Simulation summary

Within DFT (r2SCAN), In on the Pb site (site 6 of 6) in Pb6SSe3Te2 (#156) (1/18 substitution) is found to have a maximum local spin moment of 0.221 μB.